Calculated properties

Task: estimate the PBEsol result for a (11-20) slab of SrMg2Rh (space group R3m, rhombohedral) (film thickness 4.6 Å).
Answer: density of states within about 0.2 eV of the Fermi level 0.536 states/eV per atom

Task: estimate the PBEsol result for a (100) slab of Mg2Au2Ag3 (space group C2/m, monoclinic) (film thickness 4.4 Å).
Answer: density of states within about 0.2 eV of the Fermi level 0.315 states/eV per atom

Task: estimate the PBEsol result for a (110) slab of HfVAu4 (space group P4/mmm, tetragonal) (film thickness 7.4 Å).
Answer: density of states within about 0.2 eV of the Fermi level 0.765 states/eV per atom, spin polarisation near the Fermi level 21.78 % and largest spin moment on one atom 2.058 μB

Q: What does HSE12 give for a (100) slab of Pd5Sn (space group C2/m, monoclinic) (film thickness 12.4 Å)?
A: The density of states within about 0.2 eV of the Fermi level is 0.297 states/eV per atom.

Q: What does PBEsol give for AlB2-type BaGa2 (space group P6/mmm)?
A: The density of states within about 0.2 eV of the Fermi level is 0.680 states/eV per atom and the mean Fermi velocity is 2.837 10⁵ m/s.

Q: What does SG4 give for a (110) slab of MgRuIrSn (space group F-43m, cubic) (film thickness 8.9 Å)?
A: The density of states within about 0.2 eV of the Fermi level is 0.765 states/eV per atom.

Task: estimate the HSE06 result for a thin (0001)-oriented layer of TaCo2Ni (thickness ≈ 12 Å, indices referred to the ordered cell).
Answer: density of states within about 0.2 eV of the Fermi level 0.227 states/eV per atom, spin polarisation near the Fermi level 6.20 % and largest spin moment on one atom 1.482 μB

Task: estimate the BEEF-vdW result for a (010) slab of Hf6CoPd2 (space group Amm2, orthorhombic) (film thickness 20.6 Å).
Answer: density of states within about 0.2 eV of the Fermi level 0.997 states/eV per atom

Q: What does PBEsol give for a (110) slab of NiB (space group I41/amd, tetragonal) (film thickness 4.1 Å)?
A: The density of states within about 0.2 eV of the Fermi level is 0.366 states/eV per atom.

Q: What does PBEsol give for a (11-20) slab of CuSe2 (space group P63/mmc, hexagonal) (film thickness 9.5 Å)?
A: The density of states within about 0.2 eV of the Fermi level is 0.578 states/eV per atom.

Q: What does PBEsol give for a (001) slab of Hf4S (space group P2/c, monoclinic) (film thickness 5.7 Å)?
A: The density of states within about 0.2 eV of the Fermi level is 1.253 states/eV per atom.

Task: estimate the HISS result for a thin (110)-oriented layer of Fe3PtNi2 (thickness ≈ 7 Å, indices referred to the ordered cell).
Answer: density of states within about 0.2 eV of the Fermi level 0.283 states/eV per atom, spin polarisation near the Fermi level -11.17 % and largest spin moment on one atom 3.448 μB